DFT results

tetragonal AuCuAg₂ (P4/mmm) | MACE-MPA-0 (machine-learned potential) (remark: doubtful: the cell and its end members may not have kept one structure) | energy of mixing from AuCu3 and AuAg3 in the Pm-3m structure 56.03 meV/atom
tetragonal Au₂CuAg₅ (I4/mmm) | r²SCAN+SOC (remark: doubtful: it includes the strain energy of another functional's geometry) | energy of mixing from AuCu3 and AuAg3 in the Pm-3m structure 42.82 meV/atom